{"compound": "MgS2O6Cl2", "space_group": "P-3", "method": "optB86b-vdW", "ρ [g/cm3]": 2.07, "decomposition energy (negative if stable) [meV atom⁻¹]": -26}
{"compound": "SnGa2ZnN4(112)", "space_group": "I-42m", "method": "r2SCAN", "remark": "may be polar", "surface energy [J/m^2]": 2.30}
{"compound": "Al2AuPd", "space_group": "Fm-3m", "method": "r2SCAN", "modulus of rigidity (G) [GPa]": 41, "modulus of elasticity in tension [GPa]": 115}
{"compound": "Be2Ru", "space_group": "P-62m", "method": "r2SCAN", "E_f [eV/atom]": 0.02}
{"compound": "AlInO3", "space_group": "Pna2_1", "method": "r2SCAN", "modulus of rigidity (G) [GPa]": 72, "modulus of elasticity in tension [GPa]": 187}
{"compound": "NbZrN", "space_group": "P4/mmm", "system": "spin-orbit: if heavy", "method": "linear response in r2SCAN", "electron-phonon interaction constant λ": 0.75}
{"compound": "V3TaBi4O16", "space_group": "C2", "method": "r2SCAN+U", "V/N [Å³ per atom]": 13.0}
{"compound": "Hf5N4", "space_group": "P-3m1", "method": "r2SCAN+D4", "modulus of rigidity (G) [GPa]": 153, "modulus of elasticity in tension [GPa]": 380}
{"compound": "BiKF4", "space_group": "Pnma", "method": "r2SCAN", "compression modulus [GPa]": 59}
{"compound": "VCoGe", "space_group": "F-43m", "method": "r2SCAN", "V/N [Å³ per atom]": 13.6}
{"compound": "RbCs2O", "space_group": "P-3m1", "method": "r2SCAN", "polarised reflectance contrast ΔR at 633 nm [points]": 3}
{"compound": "PdSc2Si3", "space_group": "Pmmn", "method": "r2SCAN", "mean screening shift of the Pd 3d5/2 core level [eV]": 0.73}
{"compound": "Ti8O5N3F8", "space_group": "Pmmm", "method": "r2SCAN, for the best-conducting or the mean polarisation", "remark": "above a zero of ε1 at 0.79 eV that is too damped to count", "lowest plasmon excitation energy (polarization-averaged or polarized along the best-conducting direction) [eV]": 11.07}
{"compound": "InMnAsO6", "space_group": "P312", "system": "temperature: 300", "method": "Boltzmann equation in r2SCAN+U", "mean phonon Γ/ω at 300 K (r2SCAN+U BTE) [%]": 0.74, "κC/(κP + κC) at T = 300 K (r2SCAN+U phonon BTE) [%]": 0.97}
{"compound": "PtOsP4", "space_group": "P2_1", "method": "r2SCAN", "ρ [g/cm3]": 9.06, "decomposition energy (negative if stable) [meV atom⁻¹]": 68, "cohesive energy (E_coh) [eV/atom]": 5.18}
{"compound": "La3Mg2Nb3O14", "space_group": "P1", "method": "r2SCAN", "E_f [eV/atom]": -3.32}